1. hexagonal Li2CaCrC2H2 in P6_3/mmc: r2SCAN largest local moment 1.32 Bohr magnetons, saturation magnetic polarisation Js 0.00 T, unsigned degree of spin polarisation at EF 0.00 %, energy change from FM to the most stable non-FM ordering -73.5 meV per magnetic atom